Computed values

With rev-vdW-DF2, we obtain for SiHMe(OEt)2 adsorbed on bare Cu(111) (coverage 0.67 per nm², intact) a length of the shortest adsorbate-to-surface H-Cu bond of 1.83 Å.